Simulation summary

Task: estimate the r2SCAN result for LaCuAl$_{3}$ (C2/m, no. 12).
Answer: bulk modulus B$_{0}$ 80 GPa

Task: estimate the r2SCAN result for KY$_{6}$Si$_{7}$ (Cmcm, no. 63).
Answer: bulk modulus B$_{0}$ 56 GPa

Q: What does r2SCAN+rVV10 give for GdBi30CrSe40S8 (P1)?
A: The bulk modulus B$_{0}$ is 30 GPa.

Task: estimate the r2SCAN+U result for NiV$_{2}$O$_{6}$ (Pmc2$_{1}$, no. 26).
Answer: bulk modulus B$_{0}$ 72 GPa

Q: What does PBEsol give for LiTi$_{2}$N$_{3}$ (Immm, no. 71)?
A: The bulk modulus B$_{0}$ is 219 GPa.

Q: What does r2SCAN+U+rVV10 give for Tl2TiF6 (P-3m1)?
A: The bulk modulus B$_{0}$ is 40 GPa.

Task: estimate the r2SCAN result for ScTi$_{3}$Sn$_{7}$SbO$_{16}$ (P2/m, no. 10).
Answer: bulk modulus B$_{0}$ 65 GPa

Task: estimate the r2SCAN result for CsNaZr$_{6}$Co$_{2}$P$_{4}$S$_{4}$ (R-3m, no. 166).
Answer: bulk modulus B$_{0}$ 87 GPa

Q: What does r2SCAN+U give for TiV$_{9}$O$_{25}$ (P1, no. 1)?
A: The bulk modulus B$_{0}$ is 30 GPa.

Task: estimate the r2SCAN+rVV10 result for La$_{4}$ZnTe$_{3}$ (Pm-3m, no. 221).
Answer: bulk modulus B$_{0}$ 57 GPa

Q: What does r2SCAN give for Tl$_{2}$GeO$_{3}$ (P2$_{1}$/c, no. 14)?
A: The bulk modulus B$_{0}$ is 19 GPa.

Task: estimate the r2SCAN result for GdIn31O48 (R-3).
Answer: bulk modulus B$_{0}$ 168 GPa